DFT results

Compound & Functional & Remark & Thermochemical threshold energy at 0 K [eV] \\
\hline
gas-phase ion-pair formation e⁻ + AlCpCl2 → AlCpCl⁺ + Cl⁻ + e⁻ & r2SCAN-D4//ωB97X-D3(BJ) & not checked against measurements & 7.16 \\
gas-phase dissociative electron attachment e⁻ + AlMe2(OPh) → AlMe2 + OPh⁻ & PBE0-D3(BJ)//ωB97X-D3(BJ) & not checked against measurements & 1.98 \\